Relaxed structures from a DFT study of Rh(acac)(CO)2 adsorbed on Rh(211) precovered with 7.9 NH per nm²

They can include metastable forms and reference structures, such as a clean host or a free molecule. Learned potentials proposed many of the starting structures, and made any amorphous part.

A slab (C7H21N14O4Rh121), relaxed in rev-vdW-DF2 with the first 60 atoms held:
167
Lattice="13.4753 0 0 -2.6951 13.2031 0 0 0 27.5" pbc="T T F"
Rh 6.738 0 6
Rh -0.27 1.32 6
Rh 6.199 2.641 6
Rh -0.808 3.961 6
Rh 5.66 5.281 6
Rh -1.347 6.601 6
Rh 5.121 7.922 6
Rh -1.887 9.242 6
Rh 4.582 10.562 6
Rh -2.426 11.883 6
Rh 2.156 0.44 6.778
Rh 8.624 1.76 6.778
Rh 1.617 3.081 6.778
Rh 8.085 4.401 6.778
Rh 1.078 5.721 6.778
Rh 7.546 7.042 6.778
Rh 0.539 8.362 6.778
Rh 7.007 9.682 6.778
Rh 0 11.002 6.778
Rh 6.468 12.323 6.778
Rh 11.05 0.88 7.556
Rh 4.043 2.2 7.556
Rh 10.511 3.521 7.556
Rh 3.504 4.841 7.556
Rh 9.972 6.161 7.556
Rh 2.965 7.482 7.556
Rh 9.433 8.802 7.556
Rh 2.426 10.122 7.556
Rh 8.894 11.443 7.556
Rh 1.887 12.763 7.556
Rh 0 0 8.334
Rh 6.468 1.32 8.334
Rh -0.539 2.641 8.334
Rh 5.929 3.961 8.334
Rh -1.078 5.281 8.334
Rh 5.39 6.601 8.334
Rh -1.617 7.922 8.334
Rh 4.851 9.242 8.334
Rh -2.156 10.562 8.334
Rh 4.312 11.883 8.334
Rh 8.894 0.44 9.112
Rh 1.887 1.76 9.112
Rh 8.355 3.081 9.112
Rh 1.347 4.401 9.112
Rh 7.816 5.721 9.112
Rh 0.808 7.042 9.112
Rh 7.277 8.362 9.112
Rh 0.27 9.682 9.112
Rh 6.738 11.002 9.112
Rh -0.269 12.323 9.112
Rh 4.312 0.88 9.89
Rh 10.78 2.2 9.89
Rh 3.773 3.521 9.89
Rh 10.241 4.841 9.89
Rh 3.234 6.161 9.89
Rh 9.702 7.482 9.89
Rh 2.695 8.802 9.89
Rh 9.163 10.122 9.89
Rh 2.156 11.443 9.89
Rh 8.624 12.763 9.89
Rh 6.733 0.003 10.64
Rh -0.79 3.965 10.614
Rh 11.579 9.238 10.629
Rh 13.195 1.324 10.662
Rh 6.178 2.639 10.682
Rh 5.642 5.272 10.652
Rh 12.111 6.602 10.666
Rh 5.099 7.914 10.683
Rh 4.57 10.567 10.672
Rh 11.031 11.88 10.677
Rh 2.153 0.439 11.387
Rh 8.611 1.756 11.4
Rh 8.075 4.41 11.407
Rh 1.06 5.724 11.425
Rh 7.509 7.04 11.42
Rh 0.512 8.358 11.43
Rh 7.007 9.676 11.392
Rh -0.035 11.001 11.407
Rh 1.6 3.058 11.455
Rh 6.449 12.298 11.461
Rh 11.07 0.874 12.152
Rh 4.01 2.197 12.185
Rh 10.495 3.522 12.156
Rh 3.485 4.833 12.156
Rh 9.984 6.185 12.158
Rh 2.952 7.485 12.195
Rh 9.392 8.796 12.191
Rh 2.44 10.114 12.161
Rh 8.887 11.421 12.222
Rh 1.863 12.764 12.181
Rh 12.916 2.676 13.009
Rh -1.065 5.296 13.028
Rh 11.831 7.903 13.043
Rh 11.305 10.507 13.016
Rh 4.296 11.925 13.021
Rh 10.719 13.181 13.045
Rh 6.488 1.309 13.136
Rh 5.364 6.565 13.066
Rh 4.775 9.212 13.071
Rh 5.884 3.97 13.176
Rh 8.958 0.458 13.737
Rh 8.446 3.125 13.741
Rh 1.331 4.399 13.735
Rh 7.894 5.789 13.715
Rh 0.297 9.733 13.715
Rh -0.301 12.307 13.746
Rh 0.764 7.041 13.757
Rh 7.304 8.339 13.757
Rh 1.814 1.734 13.895
Rh 6.661 10.981 13.856
N 6.72 2.74 14.489
Rh 10.288 4.827 14.53
Rh 2.173 11.465 14.534
Rh 4.307 0.826 14.561
Rh 10.815 2.274 14.555
N 12.095 3.868 14.593
N 5.101 5.251 14.62
Rh 2.632 8.826 14.623
N 11.155 9.125 14.561
Rh 8.608 12.838 14.565
N 0.991 0.098 14.684
Rh 3.205 6.152 14.738
N 5.892 9.332 14.665
N 3.419 13.034 14.656
Rh 3.73 3.564 14.754
Rh 9.867 7.476 14.908
Rh 9.35 10.212 14.875
H -1.647 9.272 15.325
N 9.929 0.792 15.447
H -0.785 3.989 15.421
H 5.711 5.38 15.436
N 8.868 5.84 15.399
N 1.768 7.279 15.44
N 1.258 10.018 15.447
N 7.819 11.285 15.413
N 3.015 1.901 15.508
H 6.372 2.632 15.454
N 2.217 4.593 15.507
H 4.04 13.146 15.467
H 5.577 9.159 15.631
H -2.037 13.148 15.647
H 9.56 0.724 16.404
H 2.59 1.767 16.433
H 1.801 4.527 16.445
H 8.509 5.729 16.359
H 1.329 7.201 16.367
H 0.829 9.974 16.38
H 7.472 11.228 16.385
C 10.491 7.646 16.811
C 10 10.3 16.792
Rh 8.891 8.733 17.1
H 4.884 11.105 17.171
O 11.429 7.261 17.422
O 10.729 11.046 17.354
H 6.475 4.913 17.665
H 4.835 5.656 17.713
O 7.737 7.06 17.68
O 7.278 9.928 17.781
C 6.48 7.054 17.918
C 5.653 8.19 18.023
C 6.075 9.527 17.989
C 5.854 5.695 18.125
H 4.592 8.009 18.195
C 5.055 10.627 18.153
H 4.09 10.256 18.52
H 5.444 11.395 18.836
H 5.791 5.477 19.203

A slab (C7H21N14O4Rh121), relaxed in rev-vdW-DF2 with the first 60 atoms held:
167
Lattice="13.4753 0 0 -2.6951 13.2031 0 0 0 27.5" pbc="T T F"
Rh 6.738 0 6
Rh -0.27 1.32 6
Rh 6.199 2.641 6
Rh -0.808 3.961 6
Rh 5.66 5.281 6
Rh -1.347 6.601 6
Rh 5.121 7.922 6
Rh -1.887 9.242 6
Rh 4.582 10.562 6
Rh -2.426 11.883 6
Rh 2.156 0.44 6.778
Rh 8.624 1.76 6.778
Rh 1.617 3.081 6.778
Rh 8.085 4.401 6.778
Rh 1.078 5.721 6.778
Rh 7.546 7.042 6.778
Rh 0.539 8.362 6.778
Rh 7.007 9.682 6.778
Rh 0 11.002 6.778
Rh 6.468 12.323 6.778
Rh 11.05 0.88 7.556
Rh 4.043 2.2 7.556
Rh 10.511 3.521 7.556
Rh 3.504 4.841 7.556
Rh 9.972 6.161 7.556
Rh 2.965 7.482 7.556
Rh 9.433 8.802 7.556
Rh 2.426 10.122 7.556
Rh 8.894 11.443 7.556
Rh 1.887 12.763 7.556
Rh 0 0 8.334
Rh 6.468 1.32 8.334
Rh -0.539 2.641 8.334
Rh 5.929 3.961 8.334
Rh -1.078 5.281 8.334
Rh 5.39 6.601 8.334
Rh -1.617 7.922 8.334
Rh 4.851 9.242 8.334
Rh -2.156 10.562 8.334
Rh 4.312 11.883 8.334
Rh 8.894 0.44 9.112
Rh 1.887 1.76 9.112
Rh 8.355 3.081 9.112
Rh 1.347 4.401 9.112
Rh 7.816 5.721 9.112
Rh 0.808 7.042 9.112
Rh 7.277 8.362 9.112
Rh 0.27 9.682 9.112
Rh 6.738 11.002 9.112
Rh -0.269 12.323 9.112
Rh 4.312 0.88 9.89
Rh 10.78 2.2 9.89
Rh 3.773 3.521 9.89
Rh 10.241 4.841 9.89
Rh 3.234 6.161 9.89
Rh 9.702 7.482 9.89
Rh 2.695 8.802 9.89
Rh 9.163 10.122 9.89
Rh 2.156 11.443 9.89
Rh 8.624 12.763 9.89
Rh 6.733 0.003 10.64
Rh -0.79 3.965 10.614
Rh 11.579 9.238 10.629
Rh 13.195 1.324 10.662
Rh 6.178 2.639 10.682
Rh 5.642 5.272 10.652
Rh 12.111 6.602 10.666
Rh 5.098 7.914 10.684
Rh 4.57 10.567 10.672
Rh 11.031 11.88 10.677
Rh 2.153 0.439 11.386
Rh 8.611 1.757 11.4
Rh 8.074 4.411 11.407
Rh 1.06 5.724 11.425
Rh 7.509 7.041 11.42
Rh 0.511 8.357 11.431
Rh 7.007 9.676 11.392
Rh -0.035 11.001 11.406
Rh 1.6 3.058 11.455
Rh 6.449 12.299 11.46
Rh 11.07 0.875 12.152
Rh 4.01 2.197 12.185
Rh 10.495 3.523 12.157
Rh 3.485 4.833 12.156
Rh 9.984 6.185 12.158
Rh 2.952 7.485 12.195
Rh 9.392 8.796 12.192
Rh 2.44 10.114 12.161
Rh 8.888 11.422 12.222
Rh 1.863 12.764 12.181
Rh 12.916 2.676 13.009
Rh -1.066 5.297 13.029
Rh 11.83 7.902 13.045
Rh 11.306 10.506 13.015
Rh 4.296 11.926 13.021
Rh 10.72 13.182 13.044
Rh 6.488 1.309 13.136
Rh 5.363 6.565 13.067
Rh 4.775 9.213 13.072
Rh 5.884 3.971 13.175
Rh 8.959 0.459 13.737
Rh 8.445 3.126 13.741
Rh 1.331 4.399 13.735
Rh 7.894 5.79 13.715
Rh 0.297 9.733 13.716
Rh -0.3 12.307 13.745
Rh 0.764 7.041 13.758
Rh 7.302 8.341 13.758
Rh 1.815 1.734 13.894
Rh 6.661 10.983 13.855
N 6.72 2.741 14.489
Rh 10.285 4.83 14.532
Rh 2.174 11.465 14.533
Rh 4.307 0.826 14.56
Rh 10.814 2.277 14.555
N 12.093 3.872 14.594
N 5.102 5.25 14.619
Rh 2.632 8.827 14.624
N 11.154 9.123 14.562
Rh 8.61 12.842 14.563
N 0.991 0.098 14.683
Rh 3.205 6.152 14.738
N 5.892 9.336 14.667
N 3.419 13.034 14.656
Rh 3.73 3.564 14.753
Rh 9.859 7.479 14.912
Rh 9.353 10.216 14.872
H -1.648 9.27 15.325
N 9.93 0.794 15.447
H -0.787 3.993 15.421
H 5.713 5.377 15.435
N 8.862 5.841 15.402
N 1.768 7.279 15.441
N 1.258 10.018 15.447
N 7.822 11.29 15.409
N 3.015 1.901 15.507
H 6.372 2.634 15.454
N 2.217 4.593 15.506
H 4.04 13.146 15.467
H 5.578 9.167 15.634
H -2.036 13.148 15.646
H 9.562 0.726 16.404
H 2.59 1.767 16.433
H 1.802 4.527 16.445
H 8.497 5.729 16.359
H 1.331 7.2 16.368
H 0.829 9.975 16.38
H 7.482 11.236 16.383
C 10.474 7.646 16.817
C 10.009 10.304 16.788
Rh 8.884 8.75 17.099
H 4.957 11.223 17.187
O 10.747 11.046 17.345
O 11.404 7.252 17.436
H 4.785 5.747 17.625
H 6.409 4.971 17.71
O 7.693 7.096 17.664
O 7.301 9.974 17.795
C 6.438 7.118 17.907
C 5.636 8.273 18.021
C 6.087 9.599 17.996
C 5.775 5.776 18.107
H 4.571 8.115 18.194
C 5.094 10.723 18.163
H 4.113 10.371 18.505
H 5.491 11.467 18.868
H 5.627 5.589 19.183

A slab (C7H21N14O4Rh121), relaxed in rev-vdW-DF2 with the first 60 atoms held:
167
Lattice="13.4753 0 0 -2.6951 13.2031 0 0 0 27.5" pbc="T T F"
Rh 6.738 0 6
Rh -0.27 1.32 6
Rh 6.199 2.641 6
Rh -0.808 3.961 6
Rh 5.66 5.281 6
Rh -1.347 6.601 6
Rh 5.121 7.922 6
Rh -1.887 9.242 6
Rh 4.582 10.562 6
Rh -2.426 11.883 6
Rh 2.156 0.44 6.778
Rh 8.624 1.76 6.778
Rh 1.617 3.081 6.778
Rh 8.085 4.401 6.778
Rh 1.078 5.721 6.778
Rh 7.546 7.042 6.778
Rh 0.539 8.362 6.778
Rh 7.007 9.682 6.778
Rh 0 11.002 6.778
Rh 6.468 12.323 6.778
Rh 11.05 0.88 7.556
Rh 4.043 2.2 7.556
Rh 10.511 3.521 7.556
Rh 3.504 4.841 7.556
Rh 9.972 6.161 7.556
Rh 2.965 7.482 7.556
Rh 9.433 8.802 7.556
Rh 2.426 10.122 7.556
Rh 8.894 11.443 7.556
Rh 1.887 12.763 7.556
Rh 0 0 8.334
Rh 6.468 1.32 8.334
Rh -0.539 2.641 8.334
Rh 5.929 3.961 8.334
Rh -1.078 5.281 8.334
Rh 5.39 6.601 8.334
Rh -1.617 7.922 8.334
Rh 4.851 9.242 8.334
Rh -2.156 10.562 8.334
Rh 4.312 11.883 8.334
Rh 8.894 0.44 9.112
Rh 1.887 1.76 9.112
Rh 8.355 3.081 9.112
Rh 1.347 4.401 9.112
Rh 7.816 5.721 9.112
Rh 0.808 7.042 9.112
Rh 7.277 8.362 9.112
Rh 0.27 9.682 9.112
Rh 6.738 11.002 9.112
Rh -0.269 12.323 9.112
Rh 4.312 0.88 9.89
Rh 10.78 2.2 9.89
Rh 3.773 3.521 9.89
Rh 10.241 4.841 9.89
Rh 3.234 6.161 9.89
Rh 9.702 7.482 9.89
Rh 2.695 8.802 9.89
Rh 9.163 10.122 9.89
Rh 2.156 11.443 9.89
Rh 8.624 12.763 9.89
Rh 6.198 2.639 10.621
Rh 11.582 9.251 10.641
Rh 4.567 10.557 10.64
Rh -2.423 11.877 10.639
Rh 4.055 13.199 10.647
Rh 13.191 1.313 10.668
Rh 12.658 3.953 10.668
Rh 5.641 5.277 10.686
Rh 12.12 6.611 10.657
Rh 5.106 7.913 10.67
Rh 2.147 0.443 11.404
Rh 8.617 1.754 11.418
Rh 1.61 3.083 11.38
Rh 1.073 5.714 11.395
Rh 7.535 7.036 11.383
Rh 6.995 9.675 11.402
Rh -0.022 11.005 11.435
Rh 6.45 12.317 11.423
Rh 8.047 4.412 11.452
Rh 0.525 8.343 11.453
Rh 11.059 0.866 12.193
Rh 4.017 2.213 12.183
Rh 10.51 3.513 12.183
Rh 3.46 4.843 12.244
Rh 9.966 6.152 12.172
Rh 2.97 7.473 12.209
Rh 9.4 8.79 12.174
Rh 2.409 10.128 12.163
Rh 8.865 11.441 12.17
Rh 1.908 12.756 12.151
Rh 6.507 1.323 13
Rh 5.92 3.915 13.029
Rh 12.296 5.271 13.028
Rh 11.839 7.976 13.008
Rh 12.854 2.589 13.086
Rh 5.31 6.586 13.068
Rh 4.799 9.246 13.063
Rh 11.314 10.545 13.147
Rh 4.255 11.911 13.124
Rh 10.717 13.184 13.073
Rh 1.908 1.782 13.718
Rh 8.363 3.085 13.733
Rh 7.261 8.326 13.727
Rh 8.85 0.431 13.758
Rh 0.723 7.031 13.82
Rh 0.297 9.67 13.755
Rh 6.747 10.95 13.817
Rh -0.229 12.402 13.836
Rh 1.296 4.358 13.908
Rh 7.749 5.708 13.913
Rh 4.403 0.905 14.462
Rh 9.744 7.473 14.527
N 4.931 10.633 14.48
N -2.025 12.021 14.473
Rh 10.745 2.16 14.613
N 5.687 2.506 14.565
Rh 10.221 4.83 14.6
Rh 2.69 8.819 14.556
Rh 9.145 10.021 14.556
Rh 2.104 11.487 14.611
Rh 8.571 12.705 14.604
N 0.507 2.7 14.675
Rh 3.838 3.458 14.667
N -0.156 5.49 14.662
Rh 3.272 6.093 14.734
N 6.363 6.883 14.678
N 10.958 9.069 14.663
H 6.255 2.567 15.42
N 1.901 7.284 15.398
H -2.351 11.945 15.447
N 9.898 0.604 15.454
N 9.383 3.283 15.456
N 8.941 6.018 15.518
H 11.588 9.193 15.466
N 1.323 9.909 15.475
H 4.655 10.538 15.466
N 7.838 11.084 15.509
N 0.835 12.722 15.505
H -0.534 5.375 15.614
H 0.262 2.567 15.663
H 6.037 6.859 15.658
H 9.492 0.514 16.395
H 8.984 3.213 16.401
H 1.552 7.179 16.367
H 0.96 9.802 16.431
H 7.406 10.996 16.437
C 4.009 5.793 16.55
H 8.537 5.981 16.462
H 0.471 12.738 16.466
C 3.926 3.132 16.612
Rh 2.543 4.511 16.808
O 4.918 6.22 17.191
H 12.344 1.546 17.413
O 4.548 2.482 17.386
H -1.055 7.392 17.411
O 1.226 3.014 17.522
O 1.221 5.917 17.661
C 0.078 3.189 18.059
C 0.036 5.694 18.11
C -0.533 4.432 18.321
C 12.787 1.924 18.355
C -0.782 6.933 18.378
H -0.001 1.153 18.729
H 11.935 4.409 18.735
H 11.769 6.715 18.925
H -0.18 7.663 18.938
H 11.973 2.085 19.073

A slab (C7H21N14O4Rh121), relaxed in rev-vdW-DF2 with the first 60 atoms held:
167
Lattice="13.4753 0 0 -2.6951 13.2031 0 0 0 27.5" pbc="T T F"
Rh 6.738 0 6
Rh -0.27 1.32 6
Rh 6.199 2.641 6
Rh -0.808 3.961 6
Rh 5.66 5.281 6
Rh -1.347 6.601 6
Rh 5.121 7.922 6
Rh -1.887 9.242 6
Rh 4.582 10.562 6
Rh -2.426 11.883 6
Rh 2.156 0.44 6.778
Rh 8.624 1.76 6.778
Rh 1.617 3.081 6.778
Rh 8.085 4.401 6.778
Rh 1.078 5.721 6.778
Rh 7.546 7.042 6.778
Rh 0.539 8.362 6.778
Rh 7.007 9.682 6.778
Rh 0 11.002 6.778
Rh 6.468 12.323 6.778
Rh 11.05 0.88 7.556
Rh 4.043 2.2 7.556
Rh 10.511 3.521 7.556
Rh 3.504 4.841 7.556
Rh 9.972 6.161 7.556
Rh 2.965 7.482 7.556
Rh 9.433 8.802 7.556
Rh 2.426 10.122 7.556
Rh 8.894 11.443 7.556
Rh 1.887 12.763 7.556
Rh 0 0 8.334
Rh 6.468 1.32 8.334
Rh -0.539 2.641 8.334
Rh 5.929 3.961 8.334
Rh -1.078 5.281 8.334
Rh 5.39 6.601 8.334
Rh -1.617 7.922 8.334
Rh 4.851 9.242 8.334
Rh -2.156 10.562 8.334
Rh 4.312 11.883 8.334
Rh 8.894 0.44 9.112
Rh 1.887 1.76 9.112
Rh 8.355 3.081 9.112
Rh 1.347 4.401 9.112
Rh 7.816 5.721 9.112
Rh 0.808 7.042 9.112
Rh 7.277 8.362 9.112
Rh 0.27 9.682 9.112
Rh 6.738 11.002 9.112
Rh -0.269 12.323 9.112
Rh 4.312 0.88 9.89
Rh 10.78 2.2 9.89
Rh 3.773 3.521 9.89
Rh 10.241 4.841 9.89
Rh 3.234 6.161 9.89
Rh 9.702 7.482 9.89
Rh 2.695 8.802 9.89
Rh 9.163 10.122 9.89
Rh 2.156 11.443 9.89
Rh 8.624 12.763 9.89
Rh 6.739 0.002 10.626
Rh 12.653 3.958 10.641
Rh 5.644 5.276 10.635
Rh 11.582 9.236 10.627
Rh 13.194 1.323 10.672
Rh 6.185 2.642 10.665
Rh 12.105 6.599 10.681
Rh 5.101 7.917 10.68
Rh 4.574 10.564 10.669
Rh 11.036 11.882 10.676
Rh 2.16 0.445 11.388
Rh 8.605 1.766 11.422
Rh 8.068 4.4 11.423
Rh 1.052 5.718 11.43
Rh 7.518 7.045 11.405
Rh 0.517 8.357 11.428
Rh 7.012 9.675 11.392
Rh -0.026 11.002 11.405
Rh 1.595 3.058 11.461
Rh 6.456 12.301 11.453
Rh 11.061 0.882 12.162
Rh 4.044 2.209 12.174
Rh 10.482 3.521 12.155
Rh 3.48 4.832 12.152
Rh 9.973 6.182 12.185
Rh 2.957 7.483 12.192
Rh 9.404 8.802 12.19
Rh 2.45 10.118 12.162
Rh 8.898 11.421 12.214
Rh 1.866 12.765 12.176
Rh 6.495 1.331 13.027
Rh 11.858 7.908 13.036
Rh 11.325 10.519 13.003
Rh 4.3 11.923 13.019
Rh 10.729 13.187 13.048
Rh 12.886 2.664 13.076
Rh 5.912 3.95 13.078
Rh 12.385 5.297 13.081
Rh 5.361 6.559 13.056
Rh 4.788 9.207 13.074
Rh 8.925 0.464 13.717
Rh 1.356 4.394 13.748
Rh 7.838 5.756 13.676
Rh 7.326 8.335 13.749
Rh 0.321 9.744 13.716
Rh -0.274 12.322 13.745
Rh 8.277 3.082 13.793
Rh 0.78 7.039 13.767
Rh 6.672 10.974 13.838
Rh 1.839 1.738 13.897
Rh 4.391 0.888 14.535
Rh 2.197 11.5 14.545
Rh 8.625 12.826 14.546
N 12.164 3.885 14.571
N 5.174 5.18 14.571
Rh 2.654 8.835 14.617
N 11.221 9.157 14.557
N 3.47 13.087 14.606
N 1.015 0.105 14.683
Rh 10.776 2.272 14.719
Rh 3.816 3.551 14.718
Rh 10.233 4.84 14.656
Rh 3.251 6.158 14.716
N 5.915 9.325 14.661
Rh 9.921 7.535 14.9
Rh 9.397 10.226 14.873
N 8.804 6.002 15.336
H -1.578 9.312 15.317
H 6.78 0.016 15.418
N 9.922 0.674 15.431
H -0.729 4.007 15.409
H 5.781 5.313 15.388
N 1.814 7.274 15.435
N 1.291 10.037 15.442
N 7.843 11.263 15.385
N 3.059 1.913 15.483
N 9.252 3.313 15.483
N 2.299 4.588 15.489
H 5.607 9.158 15.631
H -2.012 13.157 15.647
H 8.426 5.892 16.291
H 9.55 0.573 16.384
H 2.68 1.779 16.428
H 8.869 3.262 16.437
H 1.897 4.508 16.432
H 1.384 7.186 16.365
H 0.867 9.991 16.377
H 7.5 11.214 16.359
C 10.543 7.682 16.808
C 10.054 10.338 16.78
Rh 8.949 8.77 17.109
H 4.955 11.171 17.162
O 10.784 11.087 17.338
O 11.488 7.297 17.408
H 6.455 4.978 17.605
H 4.833 5.752 17.671
O 7.765 7.104 17.686
O 7.345 9.979 17.798
C 6.505 7.114 17.906
C 5.694 8.261 18.015
C 6.134 9.592 17.993
C 5.853 5.763 18.084
C 5.126 10.704 18.149
H 4.628 8.095 18.175
H 4.159 10.347 18.524
H 5.526 11.476 18.822
H 5.786 5.522 19.157

A slab (C7H21N14O4Rh121), relaxed in rev-vdW-DF2 with the first 60 atoms held:
167
Lattice="13.4753 0 0 -2.6951 13.2031 0 0 0 27.5" pbc="T T F"
Rh 6.738 0 6
Rh -0.27 1.32 6
Rh 6.199 2.641 6
Rh -0.808 3.961 6
Rh 5.66 5.281 6
Rh -1.347 6.601 6
Rh 5.121 7.922 6
Rh -1.887 9.242 6
Rh 4.582 10.562 6
Rh -2.426 11.883 6
Rh 2.156 0.44 6.778
Rh 8.624 1.76 6.778
Rh 1.617 3.081 6.778
Rh 8.085 4.401 6.778
Rh 1.078 5.721 6.778
Rh 7.546 7.042 6.778
Rh 0.539 8.362 6.778
Rh 7.007 9.682 6.778
Rh 0 11.002 6.778
Rh 6.468 12.323 6.778
Rh 11.05 0.88 7.556
Rh 4.043 2.2 7.556
Rh 10.511 3.521 7.556
Rh 3.504 4.841 7.556
Rh 9.972 6.161 7.556
Rh 2.965 7.482 7.556
Rh 9.433 8.802 7.556
Rh 2.426 10.122 7.556
Rh 8.894 11.443 7.556
Rh 1.887 12.763 7.556
Rh 0 0 8.334
Rh 6.468 1.32 8.334
Rh -0.539 2.641 8.334
Rh 5.929 3.961 8.334
Rh -1.078 5.281 8.334
Rh 5.39 6.601 8.334
Rh -1.617 7.922 8.334
Rh 4.851 9.242 8.334
Rh -2.156 10.562 8.334
Rh 4.312 11.883 8.334
Rh 8.894 0.44 9.112
Rh 1.887 1.76 9.112
Rh 8.355 3.081 9.112
Rh 1.347 4.401 9.112
Rh 7.816 5.721 9.112
Rh 0.808 7.042 9.112
Rh 7.277 8.362 9.112
Rh 0.27 9.682 9.112
Rh 6.738 11.002 9.112
Rh -0.269 12.323 9.112
Rh 4.312 0.88 9.89
Rh 10.78 2.2 9.89
Rh 3.773 3.521 9.89
Rh 10.241 4.841 9.89
Rh 3.234 6.161 9.89
Rh 9.702 7.482 9.89
Rh 2.695 8.802 9.89
Rh 9.163 10.122 9.89
Rh 2.156 11.443 9.89
Rh 8.624 12.763 9.89
Rh 6.738 0.003 10.628
Rh 12.651 3.957 10.645
Rh 5.644 5.277 10.637
Rh -1.887 9.237 10.624
Rh 13.19 1.323 10.678
Rh 6.186 2.645 10.669
Rh 12.111 6.597 10.672
Rh 5.101 7.914 10.676
Rh 4.572 10.565 10.668
Rh 11.044 11.884 10.663
Rh 2.157 0.446 11.39
Rh 8.604 1.769 11.423
Rh 8.065 4.404 11.434
Rh 1.051 5.717 11.432
Rh 7.516 7.037 11.416
Rh 0.524 8.359 11.429
Rh 7.005 9.681 11.387
Rh -0.02 11.003 11.407
Rh 6.454 12.304 11.448
Rh 1.59 3.058 11.461
Rh 9.985 6.158 12.15
Rh 11.059 0.877 12.181
Rh 4.043 2.207 12.172
Rh 10.478 3.521 12.165
Rh 3.481 4.832 12.152
Rh 2.961 7.484 12.192
Rh 9.405 8.798 12.174
Rh 2.442 10.121 12.161
Rh 8.901 11.447 12.175
Rh 1.859 12.767 12.177
Rh 6.493 1.333 13.03
Rh -1.601 7.921 13.033
Rh -2.133 10.521 12.998
Rh 4.301 11.918 13.017
Rh 12.88 2.667 13.08
Rh 5.91 3.955 13.081
Rh 12.376 5.292 13.095
Rh 5.366 6.559 13.058
Rh 4.78 9.221 13.059
Rh 10.718 13.188 13.063
Rh 8.917 0.459 13.71
Rh 7.867 5.768 13.719
Rh 0.301 9.738 13.731
Rh 8.279 3.09 13.794
Rh 1.354 4.393 13.751
Rh 0.773 7.04 13.759
Rh 7.268 8.351 13.759
Rh -0.282 12.321 13.752
Rh 1.846 1.746 13.887
Rh 6.684 10.977 13.883
Rh 4.392 0.886 14.539
Rh 9.747 7.53 14.55
Rh 9.242 10.111 14.526
Rh 2.194 11.497 14.545
N 12.149 3.887 14.581
N 5.18 5.183 14.578
Rh 2.661 8.842 14.629
N 11.022 9.117 14.598
Rh 8.614 12.759 14.596
N 3.474 13.079 14.599
N 1.013 0.125 14.685
Rh 10.762 2.259 14.718
Rh 3.823 3.551 14.72
Rh 10.234 4.862 14.736
Rh 3.255 6.159 14.699
N 5.859 9.357 14.671
N 9.913 0.654 15.419
H -0.722 3.995 15.405
H 5.779 5.323 15.401
N 8.826 6.071 15.431
N 1.812 7.267 15.412
H -1.846 9.25 15.415
N 1.28 10.036 15.441
H 4.099 13.19 15.409
N 3.057 1.917 15.484
N 9.246 3.307 15.492
N 2.306 4.593 15.486
N 7.915 11.137 15.472
H 0.66 0.026 15.646
H 5.486 9.307 15.639
H 9.443 0.565 16.331
H 2.661 1.8 16.424
H 8.836 3.225 16.432
H 1.913 4.525 16.434
H 8.411 6.041 16.37
H 1.416 7.176 16.356
H 0.886 10.002 16.389
H 7.528 10.968 16.412
H 5.186 0.633 17.074
O 6.36 7.332 17.85
H 8.459 12.662 17.781
C 5.734 8.301 17.89
Rh 4.723 9.848 17.93
C 3.189 8.819 17.998
O 3.568 11.529 17.998
C 5.588 0.571 18.109
O 6.4 11.009 18.099
O 2.226 8.225 18.237
C 3.973 12.736 18.155
H 5.946 1.565 18.405
C 6.425 12.277 18.355
C 5.315 13.127 18.355
H 8.191 0.978 18.566
C 7.797 12.822 18.648
H 4.75 0.263 18.751
H 10.47 0.69 18.883
H 8.228 12.269 19.496
